First-principles data

clean monoclinic ZrO2(-111) slab, surface Zr atom (bonded to 6 O, and to N of the adsorbate; 1.0 Å below the adsorbate-free surface's top heavy atom; one of 3 alike) beside the adsorbed product of the step Hf(NEtMe)4 → Hf(NEtMe)3* + NEtMe*, coverage 0.75 × 10¹⁴ cm⁻² | r2SCAN ΔSCF on r2SCAN+rVV10 geometries (remark: its lab check passed, but had no case like this; the product may have lower forms; less sure for a transition metal in a compound) | core-level Zr 3d5/2 binding-energy shift (relative to the substrate's own line) -0.08 eV | initial-state part of the Zr 3d5/2 shift (relative to the substrate's own line) -0.02 eV | final-state (screening) part of the Zr 3d5/2 shift (relative to the substrate's own line) -0.06 eV